First-principles data

## tetragonal Rb4HfTe4(110) slab [I-42m, #121], 10.5 Å thick layer
N12 results
E_vac − E_CBM: 1.72 eV

## Al3InGa4P6Sb2 [Pm]
PET-OMat-S (machine-learned potential) results
Hill-averaged shear modulus GH: 37.16 GPa
VRH Young's modulus: 93.47 GPa
highest Gamma-point phonon wavenumber of the calculated cell: 424.7 cm^-1
mixing energy relative to In2Ga2P3Sb and Al2Ga2P3Sb in the R3m structure: 1.833 meV/atom
Voigt-Reuss-Hill Poisson ratio ν_VRH: 0.258
HV (empirical estimate): 5.611 GPa

## tetragonal CoNi2CuAl4 [P4mm, #99], neutral Al_Co defect, 32-atom host supercell
DFT-PBEsol results
DOS near EF (about ±0.4 eV): 0.363 states/eV per atom
spin polarization P close to the Fermi level: -1.46 %
net μ_spin per cell: 0.607 μB
maximum spin magnetic moment on a single atom: 0.336 μB

## RhGa4Al [I4/mcm], Fe substituting for Al, 25% Fe
hybrid DFT (HSE06) results
DOS near EF (about ±0.4 eV): 0.311 states/eV per atom
spin polarization P close to the Fermi level: 6.76 %
net μ_spin per cell: 2.796 μB
maximum spin magnetic moment on a single atom: 3.210 μB

## Zr2TiC2 [C2/m], (010) surface, 9.3 Å film
HSE12s results
calculated band gap: 0.00 eV

## rhombohedral AuInSn2(11-20) slab [R3m, #160], 6.5 Å thick layer
rMS-RPBEl results
workfunction: 3.97 eV

## trigonal PbSi5Ge6 [P3m1, #156], Bi_Ge defect (site 2 of 6), substituted fraction x = 1/18
SG4 results
remark: doubtful: it includes the strain energy of another functional's geometry
substitutional energy: 0.97 eV

## α-Ta2C [P-3m1], Cl substituting for C, 25% Cl
OFR2 results
DOS near EF (about ±0.4 eV): 0.474 states/eV per atom

## triclinic Mn2TiSe4 [P1, #1], Sb_Se defect (next to 3 Mn and 1 Ti), substituted fraction x = 1/20
hybrid DFT (HSE06) results
remark: doubtful
net μ_spin per cell: 47 μB
maximum spin magnetic moment on a single atom: 4.476 μB

## FeCoNi4 [P3m1]
r2SCAN+rVV10 results
DOS near EF (about ±0.4 eV): 1.023 states/eV per atom
spin polarization P close to the Fermi level: -72.73 %
maximum spin magnetic moment on a single atom: 2.865 μB

## tetragonal ordered Hf0.8Ti0.2N(001) slab [I4/m, #87], 4.5 Å thick layer
r2SCAN+SOC results
workfunction: 2.77 eV

## rhombohedral CoNi2Cu(11-20) slab [R-3m, #166], 3.7 Å thick layer
DFT-PBEsol results
E_surf: 2.56 J m-2

## wolframite-type InVO4 [P2/c]
RS-DDH results
calculated width of the largest electronic gap close to EF: 3.238 eV
calculated ε(lowest unoccupied) − ε(highest occupied): 3.238 eV

## tetragonal Mg2Sc3Cu [P4/mmm, #123]
DFT (r2SCAN) results
volume: 21.3 Å^3/atom

## monoclinic In7GaAs4Sb4 [Pm, #6], P_As defect (site 4 of 4), substituted fraction x = 1/8
DFT (r2SCAN) results
lattice parameter a: 7.691 angstrom
lattice parameter b: 4.426 angstrom
cell length c: 14.72 angstrom
mean distance between the dopant and its 4 nearest neighbours: 2.593 angstrom
relative variation of the volume per atom: -0.623 %

## A15 Ta3Sn, Ru_Sn defect, substituted fraction x = 1/8
optPBE-vdW results
remark: doubtful: it includes the strain energy of another functional's geometry
substitutional energy: -0.65 eV

## tetragonal MnGa3 [P4_2/mnm, #136]
hybrid DFT (HSE06) results
maximum spin magnetic moment on a single atom: 1.477 μB

## monoclinic ordered InP0.4Sb0.6 [Cm, #8], neutral Sb_In defect (site 3 of 5), 40-atom host supercell
DFT-PBEsol results
remark: doubtful
net μ_spin per cell: 0.221 μB
maximum spin magnetic moment on a single atom: 0.049 μB

## tetragonal IrNi(001) slab [I4_1/amd, #141], 9.3 Å thick layer
r2SCAN+rVV10 results
workfunction: 5.42 eV

## tetragonal Ba3MgAg2 [P4/mmm, #123], Cu_Ag defect, substituted fraction x = 1/8
hybrid DFT (HSE06) results
substitutional energy: 0.57 eV

## trigonal Zr4CN3 [P-3m1, #164]
HISS results
calculated band gap: 0.00 eV

## orthorhombic perovskite calcium zirconate, P_O defect (4-fold site), substituted fraction x = 1/24
DFT (r2SCAN) results
net μ_spin per cell: 1.001 μB
maximum spin magnetic moment on a single atom: 0.342 μB

## rhombohedral BeZn4Te5 [R3m, #160], Ga_Zn defect (site 3 of 4), substituted fraction x = 1/16
DFT (r2SCAN) results
substitutional energy: 1.42 eV

## hexagonal TiCu2(10-10) slab [P6_3/mmc, #194], 12.5 Å thick layer
hybrid DFT (HSE06) results
workfunction: 3.74 eV